Task: estimate the TASK result for interstitial In near the interface of amorphous HfO2 on amorphous In3GaZn2O8 (1.0 Å into the amorphous HfO2 from interface 1, bonded to 4 O at charge +3, bonded to 1 In + 3 O at charge +1) (remark: one site in one model; includes a wider rearrangement of the stack; not converged with the cell's size; the same calculation in HSE06 missed its lab check).
Answer: trap energy ET − EV for the +3/+1 transition, with respect to the a-In3GaZn2O8 valence band 0.88 eV

Q: What does TASK give for nitrogen on the oxygen site with added hydrogen near the interface of a-Al2O3 on a-In3GaZn2O8 (2.4 angstroms inside the In3GaZn2O8 (amorphous) from interface 1) (remark: one site in one model; the glass itself may hold the carrier; the passivant doesn't stay bonded at the defect; includes a wider rearrangement of the stack; its depth differs with its charge; the same calculation in HSE06 missed its lab check)?
A: The trap energy ET − EV for the +6/+5 transition, with respect to the a-In3GaZn2O8 valence band is 0.36 eV and the trap energy ET − EV for the +5/0 transition, with respect to the a-In3GaZn2O8 valence band is 0.52 eV.